DFT results

PET-MAD-S 1.6 (machine-learned potential) gives Nb6InGa in Pm-3 a cell volume per atom of 18.1 Å3/atom.

LDA predicts that a freestanding sheet of scandium oxychloride in Pmmn (2 monolayers) has a valence band maximum below the vacuum level of 8.46 eV.

MACE-MPA-0 (machine-learned potential) predicts that a neutral V_Hg center in MgHgTe2 in P-4m2 (32-atom cell, μi = μi(pure element)) has an E_form of 1.04 eV.

r²SCAN predicts that a neutral La vacancy (next to 1 Cu and 1 O) in La4Cu2O in I4/mmm (35-atom cell) has a DOS within ~0.4 eV of EF of 0.805 states/eV per atom.